First-principles data

Q: What does r2SCAN with spin-orbit coupling give for BaAg$_{2}$GeSe$_{4}$ in I222?
A: The spin splitting at the valence edge in r2SCAN is 1 meV, the Rashba coefficient of the valence edge in r2SCAN is 0.06 eV Å, the share of the valence edge's spins on one axis in r2SCAN is 99 %, the overall share of the valence edge's spins on one axis in r2SCAN is 99 % and the spin splitting at the conduction edge in r2SCAN is 1 meV.

Task: estimate the DFT (r2SCAN) result for Ba$_{3}$La$_{9}$AsSe$_{15}$ in R3.
Answer: electronic permittivity 8.07

Q: What does r2SCAN, for the best-conducting or the mean polarisation give for Rh2In9 in P21/c (remark: above a zero of ε1 at 0.69 eV that is too damped to count)?
A: The energy of the lowest plasmon for the best-conducting or the mean polarisation is 12.12 eV.

Task: estimate the DD-r2SCANH result for rocksalt KF.
Answer: excess of the least direct gap over the band gap by DD-r2SCANH 0.00 eV

Task: estimate the DFT (r2SCAN) result for Ni4Be3Si3 in P3m1.
Answer: net moment 0.0 μB/atom

Task: estimate the r2SCAN+rVV10 result for Na$_{2}$SnBi in P4/mmm.
Answer: density 5.82 g/cm³, energy above competing phases 56 meV/atom, cohesive energy 2.36 eV/atom and states at Fermi level 0.37 per eV per atom

Task: estimate the PBEsol, for the best-conducting or the mean polarisation result for CaZnGa in Imm2 (wavelength: 633, thickness: 10).
Answer: energy of the lowest plasmon for the best-conducting or the mean polarisation 12.44 eV

Task: estimate the optB86b-vdW result for LiZnPS$_{4}$ in I-4.
Answer: net moment 0.0 μB/atom

Q: What does DFT (PBEsol) give for Be$_{2}$Al$_{2}$S$_{5}$ in C2?
A: The static permittivity is 8.

Task: estimate the DFT (r2SCAN) result for ThZr(CN2)N2 in P3m1.
Answer: energy of formation -1.3 eV/atom

Q: What does DFT (r2SCAN) give for scheelite HoCrO$_{4}$?
A: The density is 6.75 g/cm³ and the energy above competing phases is 9 meV/atom.

Q: What does r2SCAN+rVV10 with independent particles and HSE06's gap, where absorption reaches 1 per μm give for Rb2Ge2O5 in R32 (gap: HSE06, wavelength: 589, thickness: 500) (remark: by direct transitions alone, 0.32 eV above the indirect gap)?
A: The photon energy at which absorption reaches 1 per μm is 5.28 eV.

Q: What does DFT (r2SCAN) give for MoBeB in Cmcm?
A: The energy of formation is -0.2 eV/atom.

Q: What does r2SCAN+D4 give for Hg$_{3}$GeS$_{2}$F$_{6}$ in P-3m1?
A: The volume is 18 Å³/atom.

Q: What does DFT (r2SCAN) give for As$_{8}$O$_{11}$ in P1?
A: The energy of formation is -1.2 eV/atom.

Task: estimate the DFT (r2SCAN) result for MgPt$_{5}$As in P4/mmm.
Answer: net moment 0.0 μB/atom

Task: estimate the HSE06+D3 result for GeH in P6$_{3}$/mmc.
Answer: computed band gap 1.9 eV

Q: What does r2SCAN+rVV10 give for Na$_{2}$In in Cmcm?
A: The net moment is 0.0 μB/atom.

Task: estimate the DFT (r2SCAN) result for sulvanite-type Cu$_{3}$TaS$_{4}$ in P-43m.
Answer: electronic permittivity 5.97

Q: What does DFT (r2SCAN) give for CaFe2Al2 in I4/mmm?
A: The net moment is 0.0 μB/atom.

Q: What does DFT (PBEsol) give for Zr2TiMoGe2 in Immm?
A: The logarithmic mean energy of the phonons that couple is 20.4 meV, the product of λ and the phonons' mean square energy is 170 meV² and the thermodynamic critical field at 0 K is 0 mT.

Task: estimate the hybrid DFT (HSE06) result for thortveitite-type Mn$_{2}$As$_{2}$O$_{7}$.
Answer: computed least direct gap 3.34 eV

Task: estimate the DFT (r2SCAN) result for Nb$_{5}$Co$_{3}$B$_{10}$ in C2/m.
Answer: mean linear thermal expansion at 300 K in the full quasi-harmonic approximation by r2SCAN 5.9 10⁻⁶/K and share of the positive part of the expansion at 300 K that modes with a negative Grüneisen parameter cancel, by r2SCAN 0.0 %

Q: What does r2SCAN, for one domain at 0 K give for Rb$_{3}$TeO$_{3}$F$_{3}$ in R3?
A: The size of the longitudinal piezoelectric coefficient d along c is 15.2 pC/N.